Crystal	Space group	Case	Functional	Result
Al2PAs	R3m	-	MACE-MPA-0 (machine-learned potential)	G_Hill 39.02 GPa; Hill-averaged Young's modulus 102.4 GPa; elastic stiffness c11 152.0 GPa; elastic stiffness c12 64.47 GPa; elastic stiffness c13 55.79 GPa; elastic stiffness c33 162.3 GPa
trigonal Si6GeSn5	P3m1, no. 156	-3% biaxial strain in the (0001) plane, other dimensions held	PET-OMat-S+D3(BJ) (machine-learned potential)	E(ε) − E(0) 20.57 meV atom⁻¹; average in-plane stress (tensile positive) -4.596 GPa
AuGaCl4	C2/m	-	PBE+D3(BJ)	electron effective mass 0.43 m_e
cubic Ag3Pt	Pm-3m, no. 221	-	r²SCAN	DOS within ~0.2 eV of E_F 0.256 states/eV per atom; average band velocity magnitude at E_F 9.493 10⁵ m/s